First-principles data

## (110) chalcopyrite copper gallium telluride surface, 6.5 Å film
GGA-PBE results
theoretical band gap: 0.5 eV
experimental value: bulk CuGaTe2 (chalcopyrite, I-42d): band gap = 1.24 eV

## In₆P₄SbAs [C222]
HSE06 results
theoretical band gap: 0.8 eV

## In₆Te₃SeS₂, two-dimensional structure
GGA-PBEsol results
theoretical band gap: 1.2 eV

## zinc-blende InAs [F-43m]
WC results
theoretical band gap: 0.0 eV
experimental value: band gap = 0.36 eV (sphalerite, at Γ)

## Cd₅PbSe₃S₂Te [Cm]
HSE06@PBE results
theoretical band gap: 1.4 eV

## GaAl2PAs2 [Imm2], (010) surface, 12.0 Å film
HSE06@PBE results
theoretical band gap: 1.8 eV

## (001) AgSr₂O₄ surface [I4/mmm], 12.5 Å film
AM05 results
theoretical band gap: 0.0 eV

## (0001) corundum-type gallium(III) oxide surface, 9.0 Å film
HSE06@PBE results
theoretical band gap: 4.6 eV
experimental value: bulk Ga2O3 (α, corundum, R-3c): band gap = 5.1 eV